First-principles data

the reaction Ru(cymene)(tmm)* → Ru(cyclo[C(CH(CH3)2)CHCHC(CH2)CHCH])(tmm)* + H* on Ru(0001) precovered with 5.0 O per nm², 1.59 nm² cell, cymene: p-cymene, tmm: trimethylenemethane by RPBE//rev-vdW-DF2 → coverage-induced shift of the transition-state energy from its clean-surface value, both relative to the gas phase 0.54 eV